DFT results

Q: What does r2SCAN meta-GGA give for an O atom (bonded to 2 In and 2 Zn at 1.97 to 2.31 Å) in a-In–Ga–Zn–O with cation ratio In:Ga:Zn = 4:1:1 (defect-free, quenched sample 5) (remark: such values missed their lab check; a learned potential made the glass)?
A: The ¹⁷O C_Q is -2.90 MHz and the asymmetry parameter η of the electric field gradient tensor is 0.62.